Calculated properties

We ran hybrid DFT (HSE06) on copper in an interstitial position in rhombohedral TiZrPb2O6 (space group R3m) (remark: this charge state isn't settled) and found that its nearest-neighbour Cu–O distance, charge state +3 is 1.83 Å, its nearest-neighbour Cu–O distance, charge state +2 is 1.95 Å, its nearest-neighbour Cu–O distance, charge state +1 is 2.04 Å and its nearest-neighbour Cu–O distance, charge state -1 is 1.92 Å.
When a copper-for-titanium substitution in tetragonal TiBaO3 is calculated with DFT (r2SCAN) (remark: the perfect host is probably unstable at 0 K), the nearest-neighbour Cu–O distance, charge state -1 is 2.02 Å, the copper displacement from the lattice site in the -1 charge state is 0.06 Å, the nearest-neighbour Cu–O distance, charge state -2 is 2.03 Å, the copper displacement from the lattice site in the -2 charge state is 0.10 Å, the nearest-neighbour Cu–O distance, charge state -3 is 2.08 Å and the copper displacement from the lattice site in the -3 charge state is 0.08 Å.
When Cu on Hf's site in HfZrO4 (space group P21) (an ordered alloy) is calculated with DD-RSH-CAM, the nearest-neighbour Cu–O distance, charge state -3 is 2.08 Å and the copper displacement from the lattice site in the -3 charge state is 0.31 Å.
When copper in an interstitial position in monoclinic HfO2 is calculated with DD-RSH-CAM, the nearest-neighbour Cu–O distance, charge state +3 is 1.78 Å, the nearest-neighbour Cu–O distance, charge state +2 is 1.89 Å, the nearest-neighbour Cu–O distance, charge state +1 is 1.91 Å and the nearest-neighbour Cu–O distance, charge state -1 is 1.95 Å.
We ran DD-RSH-CAM on copper in an interstitial position in low quartz (SiO2) and found that its nearest-neighbour Cu–O distance, charge state +2 is 1.89 Å, its nearest-neighbour Cu–O distance, charge state +1 is 1.97 Å and its nearest-neighbour Cu–O distance, charge state -1 is 2.13 Å.
When a copper-for-titanium substitution in tausonite (TiSrO3) is calculated with DFT (r2SCAN) (remark: this charge state isn't settled), the nearest-neighbour Cu–O distance, charge state +1 is 1.90 Å and the copper displacement from the lattice site in the +1 charge state is 0.00 Å.
We ran DFT (r2SCAN) on interstitial Cu in YAG (Y3Al5O12) (space group Ia-3d) and found that its nearest-neighbour Cu–O distance, charge state +2 is 1.80 Å, its nearest-neighbour Cu–O distance, charge state +1 is 1.78 Å and its nearest-neighbour Cu–O distance, charge state 0 is 1.88 Å.
We ran DD-RSH-CAM on a copper-for-silicon substitution in sinoite (Si2ON2) and found that its nearest-neighbour Cu–O distance, charge state +1 is 1.78 Å, its copper displacement from the lattice site in the +1 charge state is 0.31 Å, its nearest-neighbour Cu–O distance, charge state 0 is 1.80 Å, its copper displacement from the lattice site in the 0 charge state is 0.32 Å, its nearest-neighbour Cu–O distance, charge state -1 is 1.80 Å and its copper displacement from the lattice site in the -1 charge state is 0.13 Å.
When interstitial Cu in wurtzite BeO (space group P63mc) is calculated with DFT (r2SCAN) (remark: this charge state isn't settled), the nearest-neighbour Cu–O distance, charge state -3 is 1.79 Å and the nearest-neighbour Cu–Be distance, charge state -4 is 1.91 Å.
When copper in an interstitial position in ferroelectric NbLiO3 (space group R3c) is calculated with DFT (r2SCAN) (remark: the guest may have taken a host atom's site), the nearest-neighbour Cu–O distance, charge state +4 is 1.90 Å, the nearest-neighbour Cu–O distance, charge state +2 is 1.95 Å and the nearest-neighbour Cu–O distance, charge state +1 is 1.94 Å.
When interstitial Cu in ceria (CeO2) (space group Fm-3m) is calculated with hybrid DFT (HSE06), the nearest-neighbour Cu–O distance, charge state +3 is 1.82 Å, the nearest-neighbour Cu–O distance, charge state +2 is 2.02 Å and the nearest-neighbour Cu–O distance, charge state +1 is 2.31 Å.